First-principles data

According to r2SCAN+rVV10, the (1 1 2) surface of tetragonal SnZn$_2$Co (space group P4$_2$/mnm) (non-spin-polarized) (remark: perhaps lowered by a distortion) has a surface energy per unit area of 1.33 J m-2.
According to r2SCAN+rVV10, orthorhombic NbY$_2$S$_5$ (space group Pnnm) has a density of 4.48 g/cm^3, an energy above the lowest-energy combination of other phases of 97 meV/atom and a cohesion energy of 5.73 eV/atom.
According to r2SCAN meta-GGA, monoclinic Ir$_2$Sc$_6$B (space group P2$_1$/c) has a total magnetic moment per atom of 0.00 μ_B/atom.
According to r2SCAN meta-GGA, the (010) surface of Pd8AuAl2 (space group C2/m) has a surface energy per unit area of 1.58 J m-2.